DFT results

Formula  Symmetry  System  expt.  Theory  Remark  Calculated band gap E$_g$ [eV]
Cu5 Pt1  C2/m, no. 12  +1% strain applied along the [001] axis  -  TPSS  -  0.00
C1 Mo1 Si1 Ti1  R3m, no. 160  +3.6% shear deformation between [11$\bar{2}$0] and [1$\bar{1}$00]  -  GGA-PBEsol  -  0.00
BaMn4O8  R-3m  -  -  GGA-PBE  -  0.00
wurtzite CdSe  -  -  band gap = 1.7 eV (300 K)  BLYP  -  0.37
Lu1 O3 Y1  P3m1, no. 156  -  -  GW (G₀W₀@PBE)  doubtful: the result may have an error that comes from the set-up or the analysis  4.46
Ga1 N1  P6$_3$/mmc, no. 194  -  Ga1 N1 (P63mc): band gap = 3.39 eV (bulk)  GW (G₀W₀@PBEsol)  -  2.42
Al3Ta3N8  P-6  at 10 GPa  -  HSE06@PBE  -  2.04
Ti3W3C2N4  P3m1  on the lattice of Ti3Cr3C2N4  -  revPBE  -  0.00